First-principles data

When off-center substitutional C at the V site in VSi2 in P6222, #180 is calculated with GGA-PBEsol (remark: not checked against measurements; only metastable, as the same atoms are lower as a pair), the ΔEf relative to the most stable C site (Si-rich limit set by E_f = 0 for a native defect) is 0.70 eV.